Simulation summary

YSbBr3 (space group P-3); hybrid DFT (HSE06); calculated electronic band gap: 1.77 eV
Hf2Te (space group P4/nmm); r2SCAN+D3; E_f: -0.58 eV/atom
CsLa2CuSe4 (space group Cmcm); r2SCAN+rVV10; elongation of the crystal's equilibrium form: 1.05; flatness of the equilibrium crystal shape: 1.05; largest {hkl} Wulff area fraction: 57 %; ⟨γ⟩_Wulff: 0.52 J m-2; energy of formation for a particle 5 nanometres in size: -1.699 eV/atom; sphericity Ψ of the equilibrium particle shape: 0.86
La6Rh5 (space group P-31m); DFT-LDA; E_f: -0.65 eV/atom
PtAg2(1 0 0) (space group C2/m); r2SCAN+rVV10; surface formation energy: 1.52 J m-2
HgSn12Se24 (space group R-3); DFT (PBEsol); bulk modulus B: 23 GPa
CsTa2O5F (space group Pna21); hybrid DFT (HSE06); calculated min. direct gap: 5.49 eV
lead sulfide (PbS) (space group P4/ncc); r2SCAN+rVV10; E_f: -0.64 eV/atom; vs experimental value: PbS (Fm-3m): formation enthalpy -100.4 kJ/mol (298 K)
lanthanum(III) tungstate (La2W3O12) (space group C2/c); DFT (r2SCAN); electronic dielectric permittivity ε_el (r2SCAN meta-GGA): 3.74
Ga10O14S (space group C2/m); DFT (r2SCAN); bulk modulus B: 171 GPa
niobium iron antimonide (NbFeSb) (space group P-62m); DFT (r2SCAN); E_f: 0.02 eV/atom
Hf3CO4 (space group R-3m); DFT (r2SCAN); rigidity modulus: 122 GPa; elastic modulus: 315 GPa
Si5C5H2 (space group P-3m1); the study of doping limits (r2SCAN+rVV10, against HSE06's band edges); p-type Fermi level limit above E_v: 0.25 eV; depth of the n-type pinning level below the bottom of the conduction band: -0.69 eV
Pt2Zn5Al (space group P4/mmm); DFT (r2SCAN); bulk modulus B: 153 GPa
HfTi2Ga (space group Cmcm); DFT (r2SCAN); net magnetic moment μ: 0.00 Bohr magnetons per atom
Ta3Au2C2(0001) (space group P-3m1); RPBE (remark: on (0001), next to Au); activation barrier E_a for dissociating gaseous H2O on the surface, calculated with the RPBE functional: 1.63 eV; DFT-RPBE transition state energy for dissociative chemisorption of H2O: 1.63 eV; RPBE energy of H2O fragments coadsorbed on neighboring sites: 1.28 eV
GdIn13TeSe20 (space group P1); r2SCAN+rVV10; D_calc: 5.87 g/cm^3; E_hull (compound itself excluded from the hull): 29 meV/atom; atomization energy per atom: 3.46 eV/atom
Sn9Te8 (space group P4/m); r2SCAN+rVV10; E_f: -0.14 eV/atom
OsC3O3F2 (space group P31); DFT (r2SCAN); net magnetic moment μ: 0.00 Bohr magnetons per atom
HgGaS2Cl (space group Pnnm); hybrid DFT (HSE06); calculated min. direct gap: 2.21 eV
manganese orthovanadate (Mn3V2O8) (space group P4332); r2SCAN+U; calculated min. direct gap: 2.22 eV
bismuth ferrite (BiFeO3) (space group Pcca); hybrid DFT (HSE06); net magnetic moment μ: 0.00 Bohr magnetons per atom; vs experimental value: BiFeO3 (perovskite): saturation moment per atom 0.01 μB (in a saturating field, 5 K, weak ferromagnetism of canted antiferromagnet, epitaxial film, SQUID magnetometry)
CaHf8Zr12Nb6N27 (space group Fm-3m); DFT (r2SCAN); E_f: -1.74 eV/atom
LiCu5As2Se8(1 0 2) (space group P-4); RPBE (remark: on the LiCu2AsSe4 side of (102), next to As, Li and Se, at a higher saddle than the lowest, with the bond at 1.49 Å); DFT-RPBE transition state energy for dissociative chemisorption of O2: 0.82 eV